Calculated properties

| crystal | space group | system | functional | remark | result |
|---|---|---|---|---|---|
| Al3PAs2 | P3m1, No. 156 | - | revPBE+D3(BJ) | - | transverse acoustic velocity vT in polycrystalline form 3.645 km/s; Debye characteristic temperature from elastic data 435.2 K |
| Fe2CoNi | P4/mmm | - | PET-OMat-S (machine-learned potential) | - | E_f 0.01 eV/atom |
| AgIn | P-6m2 | +1.5% uniaxial strain along [11-20] | PET-MAD-S 1.6 (machine-learned potential) | - | E_strain 0.400 meV/atom; uniaxial stress (tension positive) 0.400 GPa |
| Ga7AlP3As5 | Cm | +3% uniaxial strain along [001] | GGA-PBE | - | cell volume per atom 23.0 Å³ per atom |
| CoNiSi2 | Pmn21 | - | GGA-PBE | - | DOS within ~0.2 eV of EF 0.352 states/eV per atom |
| Mg2Pt | P6222, No. 180 | - | PET-OMat-S (machine-learned potential) | - | shear modulus (VRH average) 31.87 GPa; VRH Young's modulus 84.07 GPa; elastic stiffness constant C11 139.2 GPa; elastic stiffness constant C12 56.03 GPa; elastic stiffness constant C13 42.65 GPa; elastic stiffness constant C33 136.9 GPa |
| delafossite AgCoO2 | R-3m, No. 166 | - | GGA-PBEsol | - | cell volume per atom 10.3 Å³ per atom |
| In2Al3NP4 | R3m, No. 160 | - | GFN1-xTB (tight binding) | without LO-TO splitting | highest optical phonon frequency at Γ 494 1/cm |
| BaSrZrHfO6 | F-43m, No. 216 | - | GGA-PBE | doubtful | hole effective mass (harmonic mean over directions) 1.210 m_0 |
| ScSbSTe2 | R3m, No. 160 | same cell size and shape as InSbSTe2 | PBE+D3(BJ) | - | elastic stiffness constant C13 20.07 GPa; elastic stiffness constant C33 47.30 GPa; elastic stiffness constant C44 22.62 GPa; Poisson's ratio (Voigt–Reuss–Hill average) 0.260 |
| Ga4NPAs2 | Ama2, No. 40 | - | r2SCAN meta-GGA | doubtful: it includes the strain energy of another functional's geometry | energy relative to the I-4 ordering 2.709 meV/atom |
| MnVSi2 | P21, No. 4 | uniaxial strain ∥ [010]: -3.6% | GGA-PBEsol | - | a-axis lattice constant 4.621 Å; lattice parameter b 4.423 Å; c 4.626 Å; ρ 5.694 g cm⁻³; nearest-neighbor distance averaged over all atoms 2.298 Å; shortest Si nearest-neighbour distance 2.231 Å |